crystal, space group, system, theory, remark, formation energy [eV]
Zn4Ni3Pt, "Pmmm, orthorhombic", "neutral H interstitial (H_i), 32-atom supercell, elemental reference states", r²SCAN, -, 0.49
La2PoH4, "R-3m, rhombohedral", "neutral H monovacancy (V_H) (6-fold site), 49-atom supercell, elemental reference states", HSE, doubtful: it includes the strain energy of another functional's geometry, 1.04
ScCaSb, "P4/nmm, tetragonal", "neutral Sb monovacancy (V_Sb), 24-atom supercell, elemental reference states", r²SCAN, -, 4.06
TaHf4Se10, "P-3m1, trigonal", "neutral F interstitial (F_i), 45-atom supercell, elemental reference states", r2SCAN+D3(BJ)-ATM, doubtful: it includes the strain energy of another functional's geometry, -1.59
Be2Cd2Zn3S7, Cm, "neutral S vacancy (next to 1 Be, 1 Cd and 2 Zn), 42-atom cell, from the pure elements", GGA-PBEsol, -, 3.34
In8P7Sb, R3m, "neutral Sb-on-In antisite (site 7 of 8), 48-atom cell, from the pure elements", SevenNet-0 (machine-learned potential), -, 0.71
Hf6CN5, "R-3, rhombohedral", "neutral C monovacancy (V_C), 48-atom supercell, elemental reference states", r²SCAN, -, 1.98
GeSi4O10, F222, "neutral Si vacancy, 30-atom cell, from the pure elements", GGA-PBEsol, doubtful: two programs disagree under PBEsol, 12.64
B3PAsSb, "Cm, monoclinic", "neutral P-on-As antisite (P_As), 36-atom supercell, elemental reference states", GGA-PBEsol, -, -0.67
Au2Pd3Pt, "P4/mmm, tetragonal", "neutral Pd-on-Au antisite (Pd_Au), 24-atom supercell, elemental reference states", HSE, doubtful: it includes the strain energy of another functional's geometry, 0.11
Al3InP2Sb2, "P3m1, trigonal", "neutral In-on-P antisite (In_P) (next to 3 Al and 1 In), 32-atom supercell, elemental reference states", DFT-LDA, doubtful: it includes the strain energy of another functional's geometry, 2.29
Al4ScY5, "P4/mmm, tetragonal", "neutral Sc monovacancy (V_Sc), 40-atom supercell, elemental reference states", GGA-PBEsol, -, 1.61
NbSi, "P213, cubic", "neutral Nb monovacancy (V_Nb), Si-rich case, periodic cell with 32 atoms", HSE, doubtful: it includes the strain energy of another functional's geometry, 3.31
Sc2In2GaN5, R-3m, "neutral Sc vacancy, 30-atom cell, from the pure elements", r²SCAN, -, 9.40
RhLa2Ge, "Amm2, orthorhombic", "neutral B interstitial (B_i), 24-atom supercell, elemental reference states", GGA-PBEsol, -, 0.12
In3ScS6, "P21/m, monoclinic", "neutral In monovacancy (V_In) (site 2 of 3), 40-atom supercell, elemental reference states", r²SCAN, doubtful, 3.40
PtCo2, "I4/mmm, tetragonal", "neutral Co monovacancy (V_Co), Pt-rich case, periodic cell with 27 atoms", r²SCAN, doubtful: it includes the strain energy of another functional's geometry, 1.10
In2PAs, "Cm, monoclinic", "neutral P monovacancy (V_P) (site 2 of 4), 32-atom supercell, elemental reference states", r2SCAN+SOC, doubtful: it includes the strain energy of another functional's geometry, 2.76
Pt2MnSc, "P4/mmm, tetragonal", "neutral Mn-on-Sc antisite (Mn_Sc), 32-atom supercell, elemental reference states", GGA-PBEsol, -, 2.43
Ga6N3P2As, "Pm, monoclinic", "neutral Ga monovacancy (V_Ga) (site 4 of 6), 24-atom supercell, elemental reference states", r²SCAN, -, 3.36
LaCsTe2, "P63/mmc, hexagonal", "neutral interstitial Te (Te_i), 32-atom supercell, elemental reference states", PBEsol+D3(BJ), doubtful: it includes the strain energy of another functional's geometry, 0.60
Ni2Ta3, "I4/mmm, tetragonal", "neutral Ta-on-Ni antisite (Ta_Ni), Ta-rich case, periodic cell with 25 atoms", MS1, doubtful: it includes the strain energy of another functional's geometry, 0.89
Y2Sc4InN7, Imm2, "neutral In-on-Y antisite (site 2 of 2), 28-atom cell, from the pure elements", r²SCAN, -, 3.90
CrAgSrSe3, "P21/m, monoclinic", "neutral Sr monovacancy (V_Sr), 24-atom supercell, elemental reference states", GGA-PBEsol, -, 4.46